DFT results

When the etch step (*O)SiF3 + HF(g) + H2O(g) → *OH + H2O(g) + SiF4(g) (HF breaking the last Si-O back bond, with H2O as the proton's relay; once the site has reacted with 1 HF) on OH-covered amorphous SiO2 (4.1 nm⁻²) (at a site where one Si atom starts bonded to F at 1.56, F at 1.57, F at 1.57, O at 1.59 Å, 1.45 nm² cell) is calculated with r2SCAN+rVV10 (remark: one patch of a glass that a learned potential made; one site of one small amorphous model; the surface is metastable, as it has a lower form), the d_O-H (new bond, product) is 0.97 Å.